{"compound": "SrCl2(111) on top of Mg2Si(110), coincidence cell 2", "method": "r2SCAN+rVV10", "work of separation [J/m²]": 0.750, "shortest distance across [Å]": 2.45, "interface dipole [eV]": -0.557}